We ran a mean-field microkinetic model on r²SCAN+rVV10//rev-vdW-DF2 (worse than guessing on published processes) on thermal ALD of Cu on Cu(111) from [Cu(Me-amd)]2, then O2, then NH3 (doses: 10 Pa for 2 s then 100 Pa for 10 s then 100 Pa for 10 s, with 5 s purges, Me-amd: N,N'-dimethylacetamidinate) (remark: this model missed its lab check; the precursor already loosens a ligand as it lands; the model has no sink for the precursor's carbon, so any that stays limits growth; saturation is unsure, as dense layers rebuild the surface; unlimited, CVD-like growth from an endless supply of gas) and found that its net number of Cu atoms deposited per unit area per cycle at 200 °C is 62 atoms/nm² and its net number of Cu atoms deposited per unit area per cycle at 300 °C is 33000 atoms/nm².